Simulation summary

Within DFT (r2SCAN), LuSc22MoSe24S24 [P1] is found to have an atomic volume of 22 A^3/atom.
ScHf8TiN12 [P2/m] was studied in DFT (r2SCAN), where its atomic volume equals 12 A^3/atom.